At the DFT-HSE06 level, UAg$_{2}$Sr$_{2}$S$_{6}$ (C2/m, monoclinic) shows a calculated least direct gap of 1.55 eV, a calculated band gap with spin-orbit coupling of 1.39 eV and a calculated least direct gap with spin-orbit coupling of 1.40 eV.

According to r²SCAN+rVV10, InCdPbBr$_{5}$ (C2/c, monoclinic) has a calculated least direct gap of 3.13 eV and a calculated band gap with spin-orbit coupling of 2.71 eV.